Calculated properties

Formula	Symmetry	System	Functional	Volume per atom [Å^3/atom]
Co2PBr	P-6m2, No. 187	(0001)-plane biaxial strain: -1%	MACE-MPA-0 (machine-learned potential)	15.0